Calculated properties

Ag4MgSn [F-43m, cubic], on the lattice of MgCu4Sn by HSE06 → lowest zone-center optical phonon frequency (negative if imaginary) -98.41 cm⁻¹
Ag4Zn2InGa [Cmmm] by LDA → DOS near E_F (about ±0.4 eV) 0.301 states/eV per atom
NbTiV4 [F-43m, cubic] by HSE06 (remark: doubtful: it includes the strain energy of another functional's geometry) → formation enthalpy 0.02 eV/atom
AgGe2S4Y [P2/m, monoclinic] by LDA (remark: doubtful: the gap is so narrow that the bands may be crossed or inverted) → calculated VBM–CBM gap 0.12 eV